Calculated properties

bixbyite In<sub>2</sub>O<sub>3</sub>, V<sub>O</sub>, charge +1, spin 1/2, about C1 symmetry, nucleus: In with 5 O at 2.07 to 2.20 Å, 3.56 Å from the atom with the most spin | HSE06 (remark: probably depends on the cell's size) | ¹¹⁵In nuclear quadrupole coupling constant: -105 MHz | electric field gradient asymmetry parameter: 0.83 | spin-up minus spin-down electron count in the atom's Voronoi cell: 0.060 electrons | s-orbital spin population in the atom's PAW sphere: 0.018 electrons | p contribution to the site's PAW-sphere spin magnetisation: 0.004 electrons | integrated d spin density inside the atomic PAW sphere: 0.001 electrons
InGaZnO<sub>4</sub> in P2/m, N<sub>O</sub>, Ga and Zn ordered in rows, charge +1, spin 1, on the O site with 2 Ga and 2 Zn at a mean 1.99 Å, about Cs symmetry, nucleus: In with 6 O at 2.15 to 2.25 Å, 3.12 Å from the atom with the most spin | r2SCAN on HSE06 geometries (remark: this charge is never the stable one) | ¹¹⁵In nuclear quadrupole coupling constant: 185 MHz | spin-up minus spin-down electron count in the atom's Voronoi cell: -0.003 electrons